Simulation summary

1. bare Co(0001), intact adsorbed WF6, coverage 1.19 per nm²: r2SCAN on r2SCAN+rVV10 geometries (remark: partly dissociated, with a bond stretched by over 18%) work function with the adsorbate 5.89 eV
2. (2×2)-O_hcp/Ru(0001) at θ_O = 0.25, intact adsorbed CF2, coverage 0.99 per nm²: r2SCAN on r2SCAN+rVV10 geometries (remark: at best metastable, as a reacted form is lower) work function with the adsorbate 5.47 eV
3. pristine NiSi(010) in the Pnma setting with b as the smallest lattice parameter, intact adsorbed SiMe3(NHSiMe3), coverage 0.44 per nm²: r2SCAN on r2SCAN+rVV10 geometries (remark: the thin slab distorts; the surface is metastable, as it has a lower form; at best metastable, as a reacted form is lower) work function with the adsorbate 3.76 eV
4. adsorbate-free Cu(100), intact adsorbed PH3, coverage 0.99 per nm²: r2SCAN on r2SCAN+rVV10 geometries work function with the adsorbate 3.93 eV
5. adsorbate-free W(110), reacted H2Se (split into Se (on W) and 2 × H (on W)), coverage 0.88 per nm²: r2SCAN on r2SCAN+rVV10 geometries (remark: other products may be lower) work function with the adsorbate 4.81 eV
6. adsorbate-free Ir(111), intact adsorbed tBuNH2, coverage 0.98 per nm²: r2SCAN on r2SCAN+rVV10 geometries work function with the adsorbate 4.12 eV
7. bare TiN(100) surface, adsorbed product of the step SiH2I2 → SiH2I* + I*, coverage 0.86 per nm²: r2SCAN on r2SCAN+rVV10 geometries (remark: the program warned about the relaxation's electronic state; the product may have lower forms) work function with the adsorbate 4.37 eV
8. bare Pt(111), reacted GaEt3 (split into C2H5Ga (on Pt) and 2 × C2H5 (on Pt)), coverage 0.94 per nm²: r2SCAN on r2SCAN+rVV10 geometries (remark: other products may be lower) work function with the adsorbate 4.55 eV
9. clean cubic TaN(100) in a distorted geometry, adsorbed product of the step MoO2Cl2 → MoO2Cl* + Cl*, coverage 0.65 per nm²: r2SCAN on r2SCAN+rVV10 geometries (remark: the thin slab distorts; the surface is metastable, as it has a lower form; the program warned about the relaxation's electronic state; the product may have lower forms) work function with the adsorbate 4.53 eV
10. adsorbate-free Rh(111), reacted Cr(CO)6 (split into C4CrO4 (on Rh) and 2 × CO (on Rh)), coverage 1.01 per nm²: r2SCAN on r2SCAN+rVV10 geometries (remark: other products may be lower) work function with the adsorbate 5.97 eV
11. bare C54-TiSi2(001), intact adsorbed Ti(NMe2)4, coverage 0.64 per nm²: r2SCAN on r2SCAN+rVV10 geometries (remark: the thin slab distorts; the surface is metastable, as it has a lower form; partly dissociated, with a bond stretched by over 18%) work function with the adsorbate 3.20 eV